DFT results

According to DFT-HSE06, ordered Hf0.5Zr0.5O2 in Cmmm has a calculated band gap of 5.30 eV.
At the r²SCAN+D4 level, Ge2SiAs in R-3m shows an energy of formation of 0.00 eV per atom.
According to r²SCAN+U, a Nb2NiO6(100) slab in P42/mnm has a surface energy of 1.09 J/m².
At the Boltzmann equation in r²SCAN+U, with Pt's mass set to 47.9 level, TiPtO4 in Cmmm (temperature: 300, mass of: Pt, mass: 47.9) shows a mean lattice thermal conductivity at 300 K by the Boltzmann equation in r2SCAN+U, with one element's mass changed of 27.18 W/(m K), a lattice thermal conductivity in its best direction at 300 K by the Boltzmann equation in r2SCAN+U, with one element's mass changed of 43.50 W/(m K), a lattice thermal conductivity in its worst direction at 300 K by the Boltzmann equation in r2SCAN+U, with one element's mass changed of 18.41 W/(m K), a ratio of the best direction's lattice thermal conductivity to the worst's at 300 K by the Boltzmann equation in r2SCAN+U, with one element's mass changed of 2.36, a mean lattice thermal conductivity with one isotope of each element at 300 K by the Boltzmann equation in r2SCAN+U, with one element's mass changed of 27.48 W/(m K) and a mean width of the phonons, as a share of their frequency, at 300 K by the Boltzmann equation in r2SCAN+U, with one element's mass changed of 1.61 %.
According to DFT-r2SCAN, Co2SrBa4N4 in P21/c (temperature: 300) has a share of the heat-carrying phonons' scattering that is by four-phonon collisions at 300 K by the Boltzmann equation in r2SCAN of 21.4 % and a free path beyond which half of the heat is carried at 300 K by the Boltzmann equation in r2SCAN of 25.6 nm.
At the DFT-r2SCAN level, Rh5RuZr2B in I4mm shows a shear modulus of 117 GPa and a Young's modulus of 303 GPa.
According to DFT-HSE06, ordered LiGe0.5Si0.5ON in Pmn21 has a calculated least direct gap of 2.93 eV, a density of 3.57 g/cm³ and an energy above competing phases of 203 meV/atom.
According to DFT-HSE06, NaGeBO3 in P63 has a net moment of 0.00 μB per atom.
At the DFT-r2SCAN level, PbMgSi2O6 in C2/c shows a net moment of 0.00 μB per atom.
At the DFT-r2SCAN level, a MgSi10C10(10-14) slab in R3m (remark: may be polar) shows a surface energy of 3.45 J/m².
According to DFT-r2SCAN, Nb5Ta2Hf in P4/mmm has a bulk modulus of 168 GPa.
According to strained cells' stresses (r²SCAN+rVV10), CsYHf2Te6 in Cmc21 (temperature: 900, bands: hse06, carriers: holes, doping: 19) has a longitudinal modulus, as AMSET was given it of 33 GPa.
At the DFT-r2SCAN level, a CoZnS2(120) slab in Pmc21 shows a surface energy of 0.63 J/m².
At the DFT-r2SCAN level, Be2Si6H11 in P-1 shows a density of 1.05 g/cm³, an energy above competing phases of 37 meV/atom and a cohesive energy of 3.22 eV/atom.
According to r²SCAN+rVV10, hexagonal GaTe has a shear modulus of 17 GPa and a Young's modulus of 42 GPa.
At the DFT-HSE06 level, Sr4Dy4AgCu2AuTe6Se6 in Pm (remark: 4f levels left out) shows a calculated least direct gap of 1.12 eV.
At the DFT-r2SCAN level, BeGaAsTe in Pmn21 shows an electronic permittivity of 8.85.
At the DFT-r2SCAN level, Li3GaH in Pm-3m shows a volume of 12.6 Å³ per atom.
According to Boltzmann equation in PET-MAD, on a structure that the potential relaxed and DFT didn't, ZnSi2Se in R3m (temperature: 300, grain: 20) has a mean lattice thermal conductivity at 300 K by the Boltzmann equation in a learned potential of 17.40 W/(m K), a lattice thermal conductivity in its best direction at 300 K by the Boltzmann equation in a learned potential of 21.13 W/(m K), a lattice thermal conductivity in its worst direction at 300 K by the Boltzmann equation in a learned potential of 9.95 W/(m K), a ratio of the best direction's lattice thermal conductivity to the worst's at 300 K by the Boltzmann equation in a learned potential of 2.12, a mean lattice thermal conductivity with one isotope of each element at 300 K by the Boltzmann equation in a learned potential of 18.47 W/(m K) and a mean width of the phonons, as a share of their frequency, at 300 K by the Boltzmann equation in a learned potential of 0.88 %.
At the DFT-r2SCAN level, rutile VO2 in P42/mnm shows a shear modulus of 121 GPa and a Young's modulus of 312 GPa.
At the DFT-r2SCAN level, a HfO2(211) slab in Pbca shows a surface energy of 1.32 J/m².
According to DFT-r2SCAN, Al3Ga3Os5Ru4Si9 in P-1 has a shear modulus of 120 GPa and a Young's modulus of 303 GPa.
According to DFT-HSE06, Mg2Bi2CaSi3O12 in I41/acd has a net moment of 0.00 μB per atom.
According to Ziman's formula (on r²SCAN's electron-phonon coupling, with PBEsol's spin-orbit correction), ReMo3K2O12 in R-3m (spin-orbit: if heavy) has a rise of the phonon-limited resistivity with temperature at 300 K of 0.499 % per K.